Crystal & Case & Method & Remark & Result \\
\hline
monoclinic (P21/c) HfO2 with Sn on 6.25% of the cation sites and uncompensated vacancies on 1.56% of the O sites & stress-free, one quasi-random Hf30Sn2O63 cell & DFT-LDA & not checked against measurements & total energy difference with respect to the polar Pca2_1 polymorph -36.8 meV per formula unit \\
clean TiN(100) versus amorphous SiO2 with a surface OH density of 4.1 per nm² & initial uptake of tricarbonyl(trimethylenemethane)ruthenium after the inhibitor (tert-butyl)(dimethylamino)dimethylsilane (100 Pa; a full layer wherever it stays), precursor gas at 10 Pa & transition-state theory on rev-vdW-DF2//r²SCAN+rVV10 (no better than guessing on published processes) & this method missed its lab check on sticking probabilities; first steps on ideal surfaces, not a film's selectivity; one patch of a glass that a learned potential made; the limits are for a further step that takes 1 s or no time; the reference surface relaxed to a lower form; the slab has a lower form; this approach missed its lab check on selectivity; uptake on SiO2 is rough & lower limit of log10 of the uptake rate on TiN(100) over that on SiO2 at 150 °C 13.9; lower limit of log10 of the uptake rate on TiN(100) over that on SiO2 at 250 °C 8.9; upper estimate of the log10 relative uptake rate, TiN (100) versus SiO2, at 150 °C 24.4; upper estimate of the log10 relative uptake rate, TiN (100) versus SiO2, at 250 °C 20.4 \\
one sulfur atom replacing a host atom 1.9 Å beneath the (0001) face of ferromagnetic cobalt & - & RPBE on rescaled rev-vdW-DF2 geometries & the same calculation in rev-vdW-DF2 missed its lab check on pure metals & substitution energy with S referenced to gas-phase H2S minus H2 and Co to ferromagnetic bulk Co 1.39 eV; segregation energy relative to the equivalent site 4.0 Å below the surface (negative if this site is favored) 0.23 eV \\
gas-phase dissociative ionization e⁻ + CH2=C=O → CHCO⁺ + H + 2 e⁻ & parent molecule: ketene & PBE0-D3(BJ)//ωB97X-D3(BJ) & - & 0 K thermochemical limit for the reaction 14.24 eV \\